First-principles data

According to r2SCAN with HSE06 band edges, Dy_Ca in Ca2V2O7 (calcium pyrovanadate) [C2/m] (at the defect's most favorable μ limit) (remark: further charges may be stable) has a formation energy with Fermi level in mid gap of -0.67 eV.
According to r2SCAN with HSE06 band edges, Cu_Y in CuGeSe7Y3 [P63] (at the defect's most favorable μ limit) (remark: further charges may be stable) has a formation energy with Fermi level in mid gap of 1.49 eV.
According to r2SCAN+rVV10 with HSE06 band edges, F_Se in bismuth magnesium selenide (Bi2MgSe4) [R-3m] (Wyckoff 6c, x = 0, y = 0, z = 0.3, in the chemical potential limit that most favors the defect) (remark: further charges may be stable) has a formation energy with Fermi level in mid gap of 1.57 eV.
According to r2SCAN with HSE06 band edges, Vac_Cd in alpha-cadmium diphosphide (at the defect's most favorable μ limit) (remark: further charges may be stable) has a formation energy with Fermi level in mid gap of 1.67 eV.
At the r2SCAN+rVV10 with HSE06 band edges level, Mg_Cu in CuS3Sb [R-3] (at the defect's most favorable μ limit) shows a formation energy with Fermi level in mid gap of 0.21 eV.
At the r2SCAN with HSE06 band edges level, Sb vacancy in arsenopyrite-type RuSbTe [P21/c] (in the growth that favours it most) shows a formation energy with Fermi level in mid gap of 2.83 eV.
At the r2SCAN+rVV10 with HSE06 band edges level, P_Si in SSeSi [Cmmm] (at the defect's most favorable μ limit) shows a formation energy with Fermi level in mid gap of 1.00 eV.
At the r2SCAN+rVV10 with HSE06 band edges level, F on Cl's site in BaPtCl6 [C2/c] (site 8f at 0.2 0.49 0.5, in equilibrium with the phases into which the crystal would decompose) (remark: further charges may be stable) shows a formation energy with Fermi level in mid gap of 0.67 eV.